Calculated properties

| Crystal | Space group | System | Theory | Remark | Result |
|---|---|---|---|---|---|
| orthorhombic SrLaAgSSe₂ | Cmcm | - | HSE06 | - | softest optical mode frequency at q = 0 (negative if unstable) 48.15 1/cm |
| V6PtZn | Pm-3 | - | MACE-MPA-0 (machine-learned potential) | - | softest optical mode frequency at q = 0 (negative if unstable) 78.40 1/cm |
| Nb3MoS8 | R3m | +3% biaxial strain in the (0001) plane, other dimensions held | r2SCAN+D3(BJ) | - | softest optical mode frequency at q = 0 (negative if unstable) 41.41 1/cm |
| tetragonal V₇Pt | I4/mmm | - | HSE06 | - | softest optical mode frequency at q = 0 (negative if unstable) 123.6 1/cm |
| trigonal Al₃NP₂ | P3m1 | - | PBEsol | - | softest optical mode frequency at q = 0 (negative if unstable) 87.20 1/cm |
| tetragonal Sr₂TiRuO₆ | I4/m | at a pressure of 20 GPa | r2SCAN | - | softest optical mode frequency at q = 0 (negative if unstable) 64.91 1/cm |
| rhombohedral Sn₃AsO₄F₃ | R3 | - | PBEsol | - | softest optical mode frequency at q = 0 (negative if unstable) 59.98 1/cm; ε∞ (isotropic average) 3.824; n_avg (long-wavelength limit, mean over directions) 1.956; linear birefringence (e-ray index minus o-ray index) 0.050 |
| cubic ZrCoNiZn | F4̄3m | ε_[111] = +1%, uniaxial | r2SCAN | - | softest optical mode frequency at q = 0 (negative if unstable) 156.4 1/cm |
| Ga5N2As2Sb | R3m | - | r2SCAN | - | softest optical mode frequency at q = 0 (negative if unstable) 39.04 1/cm |
| TiSnSe2Te2 | C2/m | - | PET-MAD-S 1.6 (machine-learned potential) | doubtful: it relaxed to a cell whose proportions differ from the given one's by over 8% | softest optical mode frequency at q = 0 (negative if unstable) 29.13 1/cm |
| rhombohedral InPO₂ | R3̄m | - | SevenNet-l3i5 (machine-learned potential) | doubtful: it relaxed to a cell whose proportions differ from the given one's by over 8% | softest optical mode frequency at q = 0 (negative if unstable) -108.6 1/cm |
| HfNbC | R3m | on the lattice of TiNbC | PET-OMAD-S (machine-learned potential) | - | softest optical mode frequency at q = 0 (negative if unstable) 179.9 1/cm |
| tetragonal Mn₃FeAl₄ | P4/mmm | - | HSE06 | doubtful: it relaxed to a cell whose proportions differ from the given one's by over 8% | softest optical mode frequency at q = 0 (negative if unstable) 88.28 1/cm |
| ZrNb2CN2 | Imm2 | - | PBEsol | - | softest optical mode frequency at q = 0 (negative if unstable) 150.4 1/cm |
| HfNbSi2O7 | C2 | on the lattice of HfVSi2O7 | PBEsol | - | softest optical mode frequency at q = 0 (negative if unstable) -72.73 1/cm |
| PtBiTe | Pmn21 | - | HSE06 | - | softest optical mode frequency at q = 0 (negative if unstable) 55.82 1/cm |